Simulation summary

- Y1.5In0.5O3 in Ia-3, random alloy: r2SCAN average nearest-neighbor distance d(Y–O) 2.28 Å, average nearest-neighbor distance d(In–O) 2.22 Å
- LaRh$_{0.75}$V$_{0.25}$O$_{3}$ in Pnma, random alloy: r2SCAN+U average nearest-neighbor distance d(V–O) 2.02 Å, average nearest-neighbor distance d(Rh–O) 2.06 Å
- Bi2Ge0.25Mn0.75Te4 in R-3m, random alloy: r2SCAN+rVV10 average nearest-neighbor distance d(Ge–Te) 2.98 Å, average nearest-neighbor distance d(Mn–Te) 2.93 Å
- Pb0.875Cr0.125S in Fm-3m, random alloy: r2SCAN+rVV10 average nearest-neighbor distance d(Pb–S) 2.97 Å, average nearest-neighbor distance d(Cr–S) 2.70 Å
- Sc$_{2}$S$_{1.5}$Se$_{1.5}$ in Fddd, random alloy: r2SCAN average nearest-neighbor distance d(Sc–S) 2.60 Å, average nearest-neighbor distance d(Sc–Se) 2.69 Å
- GaAs$_{0.036}$N$_{0.964}$ in F$\bar{4}$3m, random alloy: r2SCAN average nearest-neighbor distance d(Ga–N) 1.96 Å, average nearest-neighbor distance d(Ga–As) 2.26 Å
- Rh$_{0.746}$Ni$_{0.254}$ in Fm$\bar{3}$m, random alloy: r2SCAN average NN distance d(Ni–Ni) 2.61 Å, average nearest-neighbor distance d(Ni–Rh) 2.63 Å, average NN distance d(Rh–Rh) 2.66 Å
- Y$_{0.125}$Sb$_{1.875}$S$_{3}$ in Pnma, random alloy: r2SCAN+rVV10 average nearest-neighbor distance d(Sb–S) 2.65 Å, average nearest-neighbor distance d(Y–S) 2.77 Å
- Sc$_{0.25}$Nb$_{0.75}$B$_{2}$ in P6/mmm, random alloy: r2SCAN average nearest-neighbor distance d(Nb–B) 2.46 Å, average nearest-neighbor distance d(Sc–B) 2.45 Å
- Ga$_{0.104}$In$_{0.896}$Se in R3m, random alloy: r2SCAN+rVV10 average NN distance d(In–In) 2.78 Å, average nearest-neighbor distance d(In–Ga) 2.63 Å, average nearest-neighbor distance d(In–Se) 2.64 Å, average nearest-neighbor distance d(Ga–Se) 2.47 Å
- Sn$_{0.375}$Ge$_{0.625}$S in Pnma, random alloy: r2SCAN+rVV10 average nearest-neighbor distance d(Ge–S) 2.43 Å, average nearest-neighbor distance d(Sn–S) 2.64 Å
- SrAl2In2 in I4/mmm, random alloy: r2SCAN average NN distance d(Al–Al) 2.70 Å, average nearest-neighbor distance d(Al–In) 2.80 Å, average NN distance d(In–In) 2.91 Å
- AgAlS$_{0.5}$Te$_{1.5}$ in I$\bar{4}$2d, random alloy: r2SCAN+rVV10 average nearest-neighbor distance d(Ag–Te) 2.78 Å, average nearest-neighbor distance d(Ag–S) 2.59 Å, average nearest-neighbor distance d(Al–Te) 2.61 Å, average nearest-neighbor distance d(Al–S) 2.29 Å
- YFe$_{0.25}$V$_{0.75}$O$_{3}$ in Pnma, random alloy: r2SCAN+U average nearest-neighbor distance d(V–O) 2.01 Å, average nearest-neighbor distance d(Fe–O) 2.03 Å
- Ti$_{3}$Ga$_{0.25}$Ge$_{0.75}$C$_{2}$ in P6$_{3}$/mmc, random alloy: r2SCAN average nearest-neighbor distance d(Ti–Ga) 2.77 Å, average nearest-neighbor distance d(Ti–Ge) 2.76 Å, average NN distance d(Ga–Ga) 3.05 Å, average nearest-neighbor distance d(Ga–Ge) 3.06 Å, average NN distance d(Ge–Ge) 3.11 Å
- RuSi0.733Sc0.267 in Pm-3m, random alloy: r2SCAN average nearest-neighbor distance d(Ru–Si) 2.56 Å, average nearest-neighbor distance d(Ru–Sc) 2.66 Å
- Pt$_{0.15}$Mo$_{0.85}$S$_{2}$ in R3m, random alloy: r2SCAN+rVV10 average nearest-neighbor distance d(Mo–S) 2.41 Å, average nearest-neighbor distance d(Pt–S) 2.54 Å
- Bi2Te2Se0.867S0.133 in R-3m, random alloy: r2SCAN+rVV10 average nearest-neighbor distance d(Bi–Se) 3.09 Å, average nearest-neighbor distance d(Bi–S) 3.04 Å
- Cr$_{0.75}$Ti$_{0.25}$Rh$_{3}$ in Pm$\bar{3}$m, random alloy: r2SCAN average nearest-neighbor distance d(Ti–Rh) 2.69 Å, average nearest-neighbor distance d(Cr–Rh) 2.68 Å
- Cu2Zn0.25Mg0.75SiSe4 in Pmn21, random alloy: r2SCAN average nearest-neighbor distance d(Zn–Se) 2.49 Å, average nearest-neighbor distance d(Mg–Se) 2.59 Å
- Cu$_{2}$Cd$_{0.25}$Mg$_{0.75}$SiSe$_{4}$ in Pmn2$_{1}$, random alloy: r2SCAN average nearest-neighbor distance d(Cd–Se) 2.66 Å, average nearest-neighbor distance d(Mg–Se) 2.59 Å
- Ba$_{3}$Ta$_{1.25}$Nb$_{3.75}$O$_{15}$ in P4/mbm, random alloy: r2SCAN average nearest-neighbor distance d(Ta–O) 1.99 Å, average nearest-neighbor distance d(Nb–O) 2.00 Å
- Mn$_{0.762}$Mg$_{1.238}$Si in Fm$\bar{3}$m, random alloy: r2SCAN average nearest-neighbor distance d(Mg–Si) 2.70 Å, average nearest-neighbor distance d(Mn–Si) 2.63 Å
- Cd$_{0.255}$Zn$_{0.745}$S in F$\bar{4}$3m, random alloy: r2SCAN average nearest-neighbor distance d(Zn–S) 2.35 Å, average nearest-neighbor distance d(Cd–S) 2.52 Å
- SrGe$_{0.25}$V$_{0.75}$O$_{3}$ in Pm$\bar{3}$m, random alloy: r2SCAN+U average nearest-neighbor distance d(V–O) 1.93 Å, average nearest-neighbor distance d(Ge–O) 1.90 Å
- Ni0.254Ir0.746 in Fm-3m, random alloy: r2SCAN average NN distance d(Ni–Ni) 2.65 Å, average nearest-neighbor distance d(Ni–Ir) 2.66 Å, average NN distance d(Ir–Ir) 2.68 Å
- SnSe$_{0.1}$S$_{0.9}$ in Pnma, random alloy: r2SCAN+rVV10 average nearest-neighbor distance d(Sn–S) 2.64 Å, average nearest-neighbor distance d(Sn–Se) 2.75 Å
- Pd$_{0.25}$Pt$_{0.75}$Te$_{2}$ in P$\bar{3}$m1, random alloy: r2SCAN+rVV10 average nearest-neighbor distance d(Pt–Te) 2.70 Å, average nearest-neighbor distance d(Pd–Te) 2.72 Å
- CuSc$_{0.767}$In$_{0.233}$O$_{2}$ in R$\bar{3}$m, random alloy: r2SCAN average nearest-neighbor distance d(In–O) 2.18 Å, average nearest-neighbor distance d(Sc–O) 2.12 Å
- Sr$_{0.1}$Ca$_{0.9}$MoO$_{4}$ in I4$_{1}$/a, random alloy: r2SCAN average nearest-neighbor distance d(Ca–O) 2.46 Å, average nearest-neighbor distance d(Sr–O) 2.54 Å
- Ti$_{0.125}$Al$_{0.875}$N in P6$_{3}$mc, random alloy: r2SCAN average nearest-neighbor distance d(Al–N) 1.89 Å, average nearest-neighbor distance d(Ti–N) 2.01 Å
- Bi$_{12}$Ti$_{0.667}$Sn$_{0.333}$O$_{20}$ in I23, random alloy: r2SCAN average nearest-neighbor distance d(Ti–O) 1.83 Å, average nearest-neighbor distance d(Sn–O) 1.96 Å